First-principles data

A sheet of TaWS4 was studied in DFT (PBE), where its work function Φ equals 5.81 eV.

Within DFT (PBEsol), a sheet of ReMoS4 (+1.6% uniaxial strain in its plane, at right angles to a shortest lattice vector, other dimensions held) is found to have a work function Φ of 4.56 eV.